DFT results

- Li2AlNb2VO10 [I4/m]: DFT (r2SCAN) cell volume per atom 11.7 Å³ per atom
- PbSnGe2Te4 [Cm]: r2SCAN+rVV10 cell volume per atom 30.1 Å³ per atom
- Ta4CoGe [P4/mcc]: DFT (r2SCAN) cell volume per atom 16.1 Å³ per atom
- Sn3TeSe2 [Pnma]: r2SCAN+rVV10 cell volume per atom 28.9 Å³ per atom